{"formula": "CoZn", "sg": "#59", "xc": "HISS", "remark": "doubtful: it relaxed to a cell whose proportions differ from the given one's by over 8%", "net magnetization [μB per atom]": 0.90}
{"formula": "boron monosulfide", "sg": "#194", "xc": "rev-vdW-DF2", "ΔHf [eV/atom]": 0.77}